V₅Rb₃O₁₄ (space group No. 157) / DFT (r2SCAN) / strongest infrared line: 657 cm-1 / strongest infrared line's intensity: 8654 km/mol / total infrared intensity: 31057 km/mol / highest polar longitudinal frequency: 1055 cm-1
VNbS₅ (space group No. 11) / r2SCAN+rVV10 / nearest neighbours (S–S): 2.05 Å / nearest neighbours (V–S): 2.28 Å / nearest neighbours (Nb–S): 2.50 Å
BeLiBO₃ (space group No. 2) / DFT (r2SCAN) / rms displacement along one axis at 0 K (Li): 0.080 Å / rms displacement along one axis at 0 K (Be): 0.060 Å / rms displacement along one axis at 0 K (B): 0.051 Å / rms displacement along one axis at 0 K (O): 0.055 Å
normal spinel magnesium orthotitanate / DFT (r2SCAN) / rms displacement along one axis at 298 K (Mg): 0.068 Å / rms displacement along one axis at 298 K (Ti): 0.057 Å / rms displacement along one axis at 298 K (O): 0.070 Å
TiSc₂O₅ (space group No. 62) / DFT (r2SCAN) / highest phonon frequency: 911 cm-1 / highest longitudinal phonon frequency at gamma: 888 cm-1 / mean phonon frequency: 373 cm-1 / Debye temperature of the mean phonon frequency: 716 K / widest phonon gap: 0 cm-1 / zero point energy: 69.4 meV/atom
CaGaF5 (space group C2/c) / DFT (r2SCAN) / mean phonon frequency (Ca): 233 cm-1 / mean phonon frequency (Ga): 264 cm-1 / mean phonon frequency (F): 293 cm-1
Ta₂S (space group No. 57) / DFT (r2SCAN) / vibrational free energy (50 K): 36 meV/atom / vibrational free energy (100 K): 32 meV/atom / vibrational free energy (200 K): 15 meV/atom / vibrational free energy (298 K): -12 meV/atom / vibrational free energy (600 K): -138 meV/atom / vibrational free energy (1000 K): -365 meV/atom
TiMnNa₂S₄ (space group No. 10), temp. 300 K / DFT (r2SCAN) / frequency below which heat is carried in 100 nm grains (50%): 79 cm-1 / frequency below which heat is carried in 100 nm grains (90%): 196 cm-1